DFT results

Calculations on B2 Fe1 Mn1 (space group Amm2) ((001) plane strained biaxially by +4.5%) with DFT-r2SCAN (remark: without LO-TO splitting) yield a highest Γ-point phonon frequency of 694 1/cm. With PET-OMat-S (machine-learned potential), we obtain for Cu3 S3 Se1 V1 (space group R3m) ([112̄0] axis strained by +1.5%, remaining dimensions unchanged) a strain-induced change in total energy of 0.999 meV/atom and a uniaxial stress σ (positive in tension) of 1.068 GPa. Calculations on Cl1 Lu1 Mo1 O4 (space group P1̄) ((001) plane strained biaxially by -1%) with optPBE-vdW yield a strain-induced change in total energy of 1.932 meV/atom and a mean in-plane stress σ∥ (positive = tensile) of -1.564 GPa. Calculations on S1 Sn1 Te1 (space group C2/m) ((100) plane strained biaxially by +0.8%) with r²SCAN+rVV10 (remark: without LO-TO splitting) yield a highest Γ-point phonon frequency of 281 1/cm. With OFR2, we obtain for CdAsO2Cl (space group P21/m) a V/N of 16.7 Å³ per atom. With DFT-PBEsol, we obtain for Ag2 Ga1 In1 Sr1 (space group Imm2) a V/N of 22.8 Å³ per atom. Calculations on Ge2 Hf1 Nb2 Y1 (space group P4mm) with optB86b-vdW yield a V/N of 19.4 Å³ per atom. Calculations on As1 Cl3 Sr3 (space group Pm3̄m) with PET-OMAD-S (machine-learned potential) yield a ΔEf of -2.07 eV atom⁻¹. With DFT-PBEsol, we obtain for Al1 Nb1 O6 Pb1 Sr1 (space group F4̄3m) an elastic-constant Debye temperature TD of 552.5 K. With HISS, we obtain for CsCl-type RhIn ((110) plane strained biaxially by +0.8%) a calculated electronic band gap of 0.00 eV. Calculations on ordered Al₀.₂₅In₀.₇₅P (space group P4̄3m) ([111] axis strained by -3%, remaining dimensions unchanged) with DFT-r2SCAN yield an avg. NN distance rNN of 2.421 Å, a shortest In nearest-neighbour distance of 2.511 Å and a largest In–ligand distance in the first coordination shell of 2.530 Å. Calculations on Rb1 S2 Tl3 (space group P4̄m2) (at 0.5 gigapascals) with DFT (LDA) yield a V/N of 30.5 Å³ per atom. Calculations on Al1 Ga3 N2 P2 (space group Cmm2) with PET-OMAD-S (machine-learned potential) yield a shear modulus (VRH average) of 61.27 GPa, a Young's modulus (Voigt–Reuss–Hill average) of 156.4 GPa, a Poisson's ratio from the Hill-averaged bulk and shear moduli of 0.276, a Vickers hardness (empirical model) of 9.252 GPa, a polycrystalline longitudinal sound velocity of 6.675 km/s and a polycrystalline transverse sound velocity of 3.710 km/s. Calculations on W2NbB2 (space group P4/mbm) with SevenNet-0 (machine-learned potential) yield a shear modulus (VRH average) of 75.03 GPa, a Young's modulus (Voigt–Reuss–Hill average) of 207.4 GPa, an elastic constant C11 of 371.3 GPa, an elastic constant C12 of 251.6 GPa, an elastic constant C13 of 252.9 GPa and an elastic constant C33 of 376.5 GPa. Calculations on Ir5 Pt1 (space group Cmmm) with DFT-HSE06 yield a ΔEf of 0.05 eV atom⁻¹. Calculations on YPt2Si2 (space group I4/mmm) with DFT-r2SCAN yield a lowest zone-center optical phonon frequency (negative if imaginary) of 57.51 1/cm.